Calculated properties

optB88-vdW run on HgMgGeSe4 (space group C2, no. 5) finished: alloy formation enthalpy from the I-4 parent compounds Hg2GeSe4 and Mg2GeSe4 = -2.230 meV atom⁻¹